{"compound": "orthorhombic CaCu₃Zn₂", "space_group": "#65", "method": "PET-MAD-S 1.6 (machine-learned potential)", "frequency of the lowest Γ-point optical mode (negative values denote imaginary frequencies) [1/cm]": 105.0}
{"compound": "wurtzite gallium antimonide", "space_group": "#186", "method": "DFT (PBEsol)", "frequency of the lowest Γ-point optical mode (negative values denote imaginary frequencies) [1/cm]": 34.52}
{"compound": "monoclinic Zr₂MoSnTe₈", "space_group": "#10", "method": "MACE-MPA-0 (machine-learned potential)", "remark": "doubtful: it relaxed to a cell whose proportions differ from the given one's by over 8%", "frequency of the lowest Γ-point optical mode (negative values denote imaginary frequencies) [1/cm]": -58.82}
{"compound": "trigonal Sr₂Bi₂Se₅", "space_group": "#164", "method": "rev-vdW-DF2", "frequency of the lowest Γ-point optical mode (negative values denote imaginary frequencies) [1/cm]": 27.35}